DFT results

Mo (space group Im-3m), kink in the step along [001] on the (110) surface, unreconstructed, from the vicinal (14 7 -1) surface with kinks 10.9 Å apart and terraces 6.6 Å wide / r2SCAN+rVV10 on rescaled PBEsol geometries (remark: this method missed its lab check; not converged with the slab's thickness or the k-mesh; negative in at least one functional, perhaps from numerical error or the kinks' interaction) / kink energy -29 meV